Simulation summary

The (100) surface of Mg4CuZn (I422) (16.4 Å film) was studied in PET-MAD-S 1.6 (machine-learned potential), where its surface energy equals 1.09 J/m2. Within r2SCAN+D3(BJ), Au$_2$Ag$_2$As$_3$PO$_8$ (Pm, No. 6) is found to have a formation energy of -0.85 eV/atom. Within HSEsol, the (10-10) surface of Hf2AlC MAX phase (P63/mmc) (11.2 Å film) is found to have a density of states within about 0.2 eV of the Fermi level of 0.372 states/eV per atom. Sn$_3$GeSe$_4$ (Cmc2$_1$, No. 36) was studied in rev-vdW-DF2, where its energy of mixing from SnSe and GeSe in the Pnma structure equals 4.425 meV/atom and its hole mass (harmonic mean over directions) equals 0.341 m_e. The (110) surface of ZrRhAs (F-43m) (8.5 Å film) was studied in WC, where its electron affinity equals 3.58 eV. Within r2SCAN+SOC, tellurium at the sulfur position in rock-salt scandium monosulphide (site fraction 1/16) is found to have a density of states within about 0.4 eV of the Fermi level of 0.542 states/eV per atom. Within TM, W$_4$Ge$_3$Si$_5$ (Amm2, No. 38) is found to have a density of states within about 0.4 eV of the Fermi level of 0.173 states/eV per atom. Within DFT (PBEsol), a neutral Nb vacancy (site 5 of 6) in TaNb6MoC4 (P3m1) (48-atom cell, from the pure elements) is found to have a formation energy of 4.96 eV. Within hybrid DFT (HSE06), Ni$_2$TiSi$_2$ (I4/mmm, No. 139) is found to have an elastic constant C33 of 310.5 GPa, an elastic constant C44 of 76.40 GPa and a Poisson's ratio (Hill average) of 0.347. Within DFT (r2SCAN), Hf$_3$Ba$_4$O$_{10}$ (I4/mmm, No. 139) is found to have a calculated widest gap near the Fermi level of 4.190 eV and a calculated gap between filled and empty levels of 4.190 eV. When GaMnNi2 (Fm-3m) is measured, the saturation moment per atom is 1.05 μB. GaMnNi$_2$ (I4/mmm, No. 139) was studied in PBEsol+SOC, where its magnetic moment equals 1.00 μB/atom. Tantalum at the vanadium position in VTi$_5$N$_3$ (Cmmm, No. 65) (site fraction 1/4) was studied in AM05, where its density of states within about 0.4 eV of the Fermi level equals 0.534 states/eV per atom.